Calculated properties

The (101) surface of Pd2AgCu3 in P4/mmm, no. 123 (slab thickness = 5.7 Å) was studied in r2SCAN+rVV10+SOC, where its near-Fermi-level density of states (DOS, window half-width ≈ 0.2 eV) equals 0.331 states/eV per atom.

The (110) surface of ZrV2Ru3 in P4/mmm, no. 123 (slab thickness = 8.4 Å) was studied in DFT-PBEsol, where its near-Fermi-level density of states (DOS, window half-width ≈ 0.2 eV) equals 1.203 states/eV per atom.

Within hybrid DFT (HSE06), Ti4AlSb in C2/m, no. 12 is found to have a near-Fermi-level density of states (DOS, window half-width ≈ 0.2 eV) of 0.659 states/eV per atom.

The (11-20) surface of Hf4ZnAlN2 in P-6m2, no. 187 (slab thickness = 4.8 Å) was studied in AM05, where its near-Fermi-level density of states (DOS, window half-width ≈ 0.2 eV) equals 0.665 states/eV per atom.

Within hybrid DFT (HSE06), WCr3Al2C2 in P3m1, no. 156 is found to have a near-Fermi-level density of states (DOS, window half-width ≈ 0.2 eV) of 0.338 states/eV per atom.

Within r2SCAN+rVV10, the (100) surface of Rh2Si in Pnma (5.4 Å film) is found to have a near-Fermi-level density of states (DOS, window half-width ≈ 0.2 eV) of 0.686 states/eV per atom.

Within r2SCAN+SOC, the (110) surface of Ir2ZnAl in Fm-3m, no. 225 (slab thickness = 8.5 Å) is found to have a near-Fermi-level density of states (DOS, window half-width ≈ 0.2 eV) of 0.542 states/eV per atom.

The (010) surface of BaPt2AsSb in P21/m (9.3 Å film) was studied in WC, where its near-Fermi-level density of states (DOS, window half-width ≈ 0.2 eV) equals 0.474 states/eV per atom.

The (110) surface of NiAu2Sn4 in C2/m (7.7 Å film) was studied in HSE12s, where its near-Fermi-level density of states (DOS, window half-width ≈ 0.2 eV) equals 0.385 states/eV per atom.

Within hybrid DFT (HSE06), the (100) surface of MnFeHfSi2 in I-4m2, no. 119 (slab thickness = 3.7 Å) is found to have a near-Fermi-level density of states (DOS, window half-width ≈ 0.2 eV) of 0.341 states/eV per atom, an electron spin polarization in an energy window around EF of -26.69 % and a largest atomic spin magnetic moment of 3.538 μ_B.

The (110) surface of Ti8AlSb2 in C2/m, no. 12 (slab thickness = 11.8 Å) was studied in DFT-PBEsol, where its near-Fermi-level density of states (DOS, window half-width ≈ 0.2 eV) equals 1.266 states/eV per atom.

The (100) surface of ZrWSi in Pnma, no. 62 (slab thickness = 10.4 Å) was studied in r2SCAN+rVV10, where its near-Fermi-level density of states (DOS, window half-width ≈ 0.2 eV) equals 0.615 states/eV per atom.

Within hybrid DFT (HSE06), the (110) surface of AgInBi in F-43m, no. 216 (slab thickness = 12.0 Å) (remark: doubtful) is found to have a near-Fermi-level density of states (DOS, window half-width ≈ 0.2 eV) of 0.465 states/eV per atom.

ScTi3 in Cmcm, no. 63 was studied in TM, where its near-Fermi-level density of states (DOS, window half-width ≈ 0.2 eV) equals 0.895 states/eV per atom.

The (11-20) surface of YAgAl4Ge2 in R-3m, no. 166 (slab thickness = 10.5 Å) was studied in DFT (LDA), where its near-Fermi-level density of states (DOS, window half-width ≈ 0.2 eV) equals 0.385 states/eV per atom.

Np2Pt2In in P4/mbm was studied in DFT-PBEsol (remark: not the ground state), where its near-Fermi-level density of states (DOS, window half-width ≈ 0.2 eV) equals 3.164 states/eV per atom, its electron spin polarization in an energy window around EF equals 81.54 % and its largest atomic spin magnetic moment equals 3.290 μ_B.